Computed values

Within LAK on r2SCAN geometries, an O atom (bonded to 2 Ga and 1 Zn; 3.26 Å from the defect) at interstitial H (charge +1; as a hydroxyl; nearest metals Zn at 2.5 Å, In at 2.6 Å, Ga at 2.6 Å, Zn at 2.6 Å and Zn at 2.8 Å) in low-density a-InGaZnO4 (ρ = 4.75 g/cm³) (remark: such values missed their lab check; a learned potential made the glass; includes a lasting rearrangement of the glass) is found to have a ¹⁷O quadrupole coupling C_Q (eQV_zz/h) of 4.75 MHz.
The reaction O-H* + HfCl4 → O-HfCl3* + HCl at a full inhibitor layer of (dimethylamino)trimethylsilane (bound by SiMe3(NMe2) + H* → SiC3H9* + C2H7N; 0.7 per nm²) on methylated amorphous SiO2 (a model of SiOCH), with 2.8 Si-CH3 and 1.4 OH per nm² (1.45 nm² cell, gas at 10 Pa) was studied in transition-state theory on rev-vdW-DF2//r2SCAN+rVV10 (remark: not checked against measurements; one patch of a glass that a learned potential made; the slab may have a lower form; with estimated vibrations), where its log10 of the net rate per site in s⁻¹ at 150 °C, ignoring competing reactions equals -3.0, its log10 of the net rate per site in s⁻¹ at 250 °C, ignoring competing reactions equals -2.4 and its log10 of the net rate per site in s⁻¹ at 350 °C, ignoring competing reactions equals -2.0.